Simulation summary

SevenNet-0 (machine-learned potential) run on Cu2CdWO4 [I4mm] finished: frequency of the lowest Γ-point optical mode (negative values denote imaginary frequencies) = -206.4 1/cm
MACE-MPA-0 (machine-learned potential) run on LiLaIn6 [P4/mmm], +1% uniaxial strain along [110] finished: frequency of the lowest Γ-point optical mode (negative values denote imaginary frequencies) = 46.37 1/cm
SevenNet-l3i5 (machine-learned potential) run on B2 TiRu, under biaxial strain of +1.6% in the (110) plane finished: frequency of the lowest Γ-point optical mode (negative values denote imaginary frequencies) = 121.9 1/cm
PET-MAD-S 1.6 (machine-learned potential) run on Ge7Si [Pmm2], under biaxial strain of +1.5% in the (100) plane finished: frequency of the lowest Γ-point optical mode (negative values denote imaginary frequencies) = 74.55 1/cm
GGA-PBEsol run on In3Al2As4Sb [Cm] finished: frequency of the lowest Γ-point optical mode (negative values denote imaginary frequencies) = 45.33 1/cm
r²SCAN run on LaIrP [I4_1md] finished: frequency of the lowest Γ-point optical mode (negative values denote imaginary frequencies) = 81.92 1/cm
PBE+D3(BJ) run on rock-salt SnSb [Fm-3m], +2.4% biaxial strain in the (001) plane, other dimensions held finished: frequency of the lowest Γ-point optical mode (negative values denote imaginary frequencies) = 40.17 1/cm
MACE-MPA-0 (machine-learned potential) run on FeCO3 [R-3c], under 5 GPa finished: frequency of the lowest Γ-point optical mode (negative values denote imaginary frequencies) = 144.2 1/cm
SevenNet-0 (machine-learned potential) run on Co2Ni2GeSi3 [Pm] finished: frequency of the lowest Γ-point optical mode (negative values denote imaginary frequencies) = 117.1 1/cm
DFT-LDA run on Cd3S2Se [P3m1] finished: frequency of the lowest Γ-point optical mode (negative values denote imaginary frequencies) = 33.15 1/cm
PET-MAD-S 1.6 (machine-learned potential) run on GaAlN2 [P3m1], -3% biaxial strain in the (0001) plane finished: frequency of the lowest Γ-point optical mode (negative values denote imaginary frequencies) = 184.9 1/cm
EAM (force field) run on Cu2AuAl [Fm-3m], under 7.5 GPa finished: frequency of the lowest Γ-point optical mode (negative values denote imaginary frequencies) = 168.6 1/cm